DFT results

ScGaO₃ (R3̄, #148), R3̄-type order, 38% pairs of dissimilar atoms / MACE-MPA-0 (machine-learned potential) / ΔE vs. R3c order: -1.167 meV/atom
GaAlO₃ (R3̄, #148) / WC (remark: doubtful: it includes the strain energy of another functional's geometry) / ΔE vs. R3c order: 14.47 meV/atom
scandium orthoaluminate (R32, #155), R3-type order, 43% pairs of dissimilar atoms / rigid-ion Morse (force field) / ΔE vs. R3c order: 30.29 meV/atom
ScInO₃ (R3̄, #148) / PBEsol / ΔE vs. R3c order: -11.68 meV/atom
LN (R3, #146), R3-type order, 71% pairs of dissimilar atoms / SevenNet-0 (machine-learned potential) / ΔE vs. R3c order: 83.45 meV/atom